Simulation summary

Task: estimate the r2SCAN, from the optical spectrum result for TiTa₄C₅ [I4/m, no. 87].
Answer: plasma energy of the free electrons 7.16 eV